Relaxed structures from a DFT study of the aqueous oxidation of the Ge-Si bond of GeH(OH)2-SiH3 (a cluster model of SiGe) by H2O2 with HF; 3 further explicit waters, its parts already together, multistep oxidation

They can include metastable forms and fragments. Learned potentials proposed many of the starting structures.

The reactants' complex (1 F, 1 Ge, 15 H, 7 O and 1 Si atoms, singlet), relaxed in B3LYP-D4 in a continuum of water:
25
pbc="F F F"
O -1.502 0.77 -0.153
Ge -0.063 1.769 -0.629
O 1.284 1.323 0.544
Si 0.669 1.265 -2.859
O -2.071 0.376 2.42
O -0.954 -0.404 2.888
F 0.945 1.492 2.893
O -0.071 -2.287 0.984
O -1.526 -1.715 -1.351
O 2.199 -1.117 0.083
H -1.533 -0.107 -0.605
H -0.427 3.192 -0.197
H 1.687 0.419 0.366
H 0.821 -0.205 -2.977
H 1.965 1.945 -3.09
H -0.355 1.757 -3.811
H -1.861 0.512 1.449
H -0.244 0.275 3.011
H 1.099 1.44 1.852
H -0.412 -1.631 1.633
H -0.631 -2.167 0.188
H -2.384 -2.117 -1.557
H -1.003 -1.794 -2.165
H 1.419 -1.622 0.442
H 2.95 -1.37 0.64

The products' complex (1 F, 1 Ge, 15 H, 7 O and 1 Si atoms, singlet), relaxed in B3LYP-D4 in a continuum of water:
25
pbc="F F F"
O 2.551 1.405 0.305
Ge 0.971 2.213 0.249
O 0.018 1.939 1.726
Si -1.433 1.628 -1.757
O 0.073 1.401 -1.101
O 1.088 -1.126 -1.578
F -0.875 -2.479 -1.693
O -0.275 -0.751 2.163
O -2.225 -1.679 0.541
O 2.079 -1.236 0.926
H 2.477 0.451 0.556
H 1.135 3.7 -0.011
H -0.114 0.975 1.92
H -1.655 3.067 -2.042
H -1.483 0.845 -3.013
H -2.486 1.149 -0.828
H 0.779 -0.192 -1.496
H 1.526 -1.301 -0.705
H -0.006 -1.89 -1.65
H -1.014 -1.106 1.599
H -0.462 -1.042 3.068
H -1.794 -1.978 -0.29
H -2.802 -0.947 0.271
H 2.666 -1.876 1.355
H 1.261 -1.171 1.483

An intermediate (1 F, 1 Ge, 15 H, 7 O and 1 Si atoms, singlet), relaxed in B3LYP-D4 in a continuum of water:
25
pbc="F F F"
O -1.768 0.2 0.279
Ge -2.349 -1.736 0.242
O -0.88 -2.278 -1.038
Si 0.923 1.36 3.212
O 0.454 0.561 1.79
O 1.633 0.392 0.962
F -1.257 1.375 -1.831
O 1.481 -2.229 0.114
O 1.148 1.93 -1.056
O -0.816 -0.788 -3.177
H -0.987 0.357 0.865
H -3.281 -1.399 -1.017
H 1.51 -2.797 0.899
H 1.947 0.554 3.91
H 1.449 2.701 2.875
H -0.347 1.427 3.965
H -0.814 -1.733 -1.891
H -0.963 0.098 -2.739
H -1.587 0.691 -0.612
H 1.572 -1.308 0.456
H 0.031 -2.29 -0.604
H 1.436 1.014 0.174
H 0.216 1.769 -1.381
H 0.065 -0.738 -3.579
H 1.184 2.869 -0.816

An intermediate (1 F, 1 Ge, 15 H, 7 O and 1 Si atoms, singlet), relaxed in B3LYP-D4 in a continuum of water:
25
pbc="F F F"
O 2.096 -0.015 -1.73
Ge 1.444 -2.024 -1.823
O 0.105 -1.801 -0.483
Si -2.035 0.392 2.373
O 0.92 -0.462 1.563
O 0.101 0.719 1.558
F -3.587 0.241 2.972
O 3.383 0.283 0.591
O -0.021 1.464 -0.995
O -2.027 -0.249 -1.594
H 1.332 0.603 -1.567
H 0.471 -1.575 -3.029
H 0.564 -1.022 0.776
H -2.011 -0.71 1.395
H -2.088 1.764 1.829
H -1.244 0.189 3.6
H 2.565 0.007 1.073
H 2.685 0.1 -0.93
H 0.117 1.051 0.609
H -0.681 -1.333 -0.829
H 4.038 -0.404 0.786
H -0.826 0.968 -1.289
H -0.165 2.396 -1.218
H -2.869 -0.166 -1.119
H -2.267 -0.417 -2.519

An intermediate (1 F, 1 Ge, 15 H, 7 O and 1 Si atoms, singlet), relaxed in B3LYP-D4 in a continuum of water:
25
pbc="F F F"
O 2.211 -0.634 0.466
Ge 1.919 -0.601 -1.605
O 0.513 0.691 -1.467
Si -3.353 -1.312 -1.419
O -0.681 0.933 0.832
O -0.258 -0.26 1.521
F -4.643 -0.756 -2.298
O 1.077 2.738 2.023
O -1.366 -2.108 -0.069
O 3.421 1.576 1.26
H 1.339 -0.566 0.941
H 0.875 -1.824 -1.409
H 0.848 1.562 -1.731
H -2.253 -0.441 -1.863
H -3.796 -1.114 -0.027
H -3.253 -2.72 -1.846
H -0.226 0.855 -0.078
H 2.611 2.086 1.521
H -0.775 -0.978 1.06
H 0.397 2.161 1.603
H 0.903 3.627 1.678
H -0.564 -2.141 -0.636
H -1.47 -3.007 0.283
H 2.733 0.176 0.756
H 3.793 2.058 0.504

An intermediate (1 F, 1 Ge, 15 H, 7 O and 1 Si atoms, singlet), relaxed in B3LYP-D4 in a continuum of water:
25
pbc="F F F"
O 0.046 -0.031 -1.976
Ge 1.368 -1.503 -1.512
O 1.725 -0.624 0.241
Si -1.661 2.269 0.493
O -1.136 -1.073 2.041
O 0.249 -1.127 2.429
F 1.829 1.781 0.267
O -1.483 -3.444 0.893
O -1.454 0.675 0.066
O 1.328 2.248 -2.371
H -1.346 0.004 0.799
H 0.124 -2.344 -0.921
H 1.772 0.745 0.249
H -3.098 2.553 0.736
H -1.186 3.084 -0.646
H -0.896 2.583 1.722
H -1.309 -1.993 1.683
H -0.895 -3.257 0.133
H 0.514 0.819 -2.24
H -1.056 -4.182 1.358
H 2.616 -0.884 0.529
H -0.562 0.218 -1.214
H 0.744 -0.937 1.58
H 1.631 2.253 -1.437
H 2.135 2.167 -2.901

An intermediate (1 F, 1 Ge, 15 H, 7 O and 1 Si atoms, singlet), relaxed in B3LYP-D4 in a continuum of water:
25
pbc="F F F"
O 1.385 0.291 -2.119
Ge 0.903 -1.653 -2.58
O -0.248 -1.826 -0.918
Si -1.471 0.279 2.547
O 0.74 -0.576 1.174
O -0.062 0.624 1.365
F -2.845 0.144 3.619
O 3.011 0.42 0.023
O -0.7 1.475 -1.053
O -2.495 -0.55 -1.444
H 2.042 0.364 -1.374
H 2.176 -2.127 -1.731
H 0.126 -1.376 -0.093
H -1.944 -0.853 1.703
H -1.819 1.692 2.214
H -0.51 -0.052 3.635
H 1.603 -0.204 0.862
H 3.791 -0.158 0.018
H -0.799 2.439 -1.062
H -1.159 -1.427 -1.075
H 3.337 1.297 0.281
H 0.583 0.825 -1.82
H -0.475 1.216 -0.107
H -3.138 -0.581 -0.719
H -2.034 0.317 -1.345

An intermediate (1 F, 1 Ge, 15 H, 7 O and 1 Si atoms, singlet), relaxed in B3LYP-D4 in a continuum of water:
25
pbc="F F F"
O 1.772 -1.874 -0.955
Ge 2.011 -1.625 1.073
O 0.166 -2.396 1.466
Si 0.355 2.393 1.362
O -2.547 1.186 -1.512
O -2.227 -0.208 -1.703
F -1.284 1.67 0.782
O 0.418 0.086 -1.973
O 0.894 2.004 -0.219
O -1.856 -0.926 0.985
H 1.821 2.252 -0.348
H 2.591 -3.115 1.134
H -0.653 -1.8 1.253
H -0.409 3.653 1.588
H 0.298 1.351 2.427
H 1.729 2.958 1.767
H -2.097 1.409 -0.656
H 0.568 0.835 -1.32
H 1.233 -1.14 -1.407
H 0.75 0.404 -2.827
H -0.018 -3.29 1.131
H 1.43 -2.733 -1.259
H -1.257 -0.173 -1.932
H -1.606 0.018 1.115
H -2.083 -0.939 0.029

An intermediate (1 F, 1 Ge, 15 H, 7 O and 1 Si atoms, singlet), relaxed in B3LYP-D4 in a continuum of water:
25
pbc="F F F"
O 0.226 2.007 0.802
Ge 2.066 1.772 0.185
O 1.619 0.097 -0.921
Si 1.334 -2.107 2.275
O -0.598 -2.263 0.632
O 0.823 -1.95 0.664
F -0.215 1.998 3.191
O -2.458 0.294 -2.363
O 0.189 0.633 -3.042
O -1.666 0.079 0.313
H -0.027 2.013 2.197
H 2.368 0.792 1.419
H 1.05 0.259 -1.739
H 2.792 -1.886 2.185
H 0.661 -1.098 3.119
H 1.017 -3.474 2.743
H -1.014 -1.343 0.496
H -3.054 1.025 -2.593
H 0.397 0.071 -3.805
H 1.243 -0.662 -0.408
H -2.891 -0.503 -2.708
H -0.157 2.802 0.398
H -0.773 0.496 -2.869
H -1.963 0.181 -0.618
H -0.97 0.768 0.448
